Calculated properties

GaBiO₃(010) surface (space group Pmc2₁), 11.8 Å slab
functional: DFT (LDA)
valence band maximum below the vacuum level: 5.86 eV

BiSbS₂I₂ (space group Pmn2₁), free-standing 2D crystal, 2L
functional: rev-vdW-DF2
valence band maximum below the vacuum level: 5.76 eV

SnZrS₄ (space group Pmn2₁), free-standing 2D crystal, 1 monolayer
functional: DFT (LDA)
valence band maximum below the vacuum level: 6.73 eV

Zn₄HgSeTe₄(11-20) surface (space group R3m), 4.3 Å slab
functional: WC
valence band maximum below the vacuum level: 5.52 eV

GaAl2As3 (space group Pmn21), (100) surface, 4.0 Å film
functional: optB86b-vdW
valence band maximum below the vacuum level: 5.63 eV

WGaInO₆(100) surface (space group P-42₁m), 7.0 Å slab
functional: HISS+SOC
remark: doubtful: the cells may differ in a second way, such as a distortion that only some of them made, so their differences needn't come from the stated change
valence band maximum below the vacuum level: 9.49 eV

TlHgCsCl₆(11-20) surface (space group P312), 13.7 Å slab
functional: r2SCAN+rVV10
valence band maximum below the vacuum level: 7.67 eV

LiCl (lithium chloride) (space group F-43m), (110)-oriented surface, 3.8 Å slab
functional: LAK
valence band maximum below the vacuum level: 8.27 eV